First-principles data

Q: What does hybrid DFT (HSE06) give for YMnC (P42/mmc) (remark: not the ground state)?
A: The net moment is 1.21 μB per atom.

Task: estimate the DFT (PBEsol) result for Ti3Ru4Ni2Al3 (P-3m1).
Answer: net moment 0.04 μB per atom

Q: What does hybrid DFT (HSE06) give for MnCu4S5 (I-4) (+2% biaxial strain in the (001) plane)?
A: The net moment is 0.10 μB per atom.

Q: What does DFT (r2SCAN) give for TiVMo2O6 (R3) (+2% uniaxial strain along [0001]) (remark: doubtful)?
A: The net moment is 0.30 μB per atom.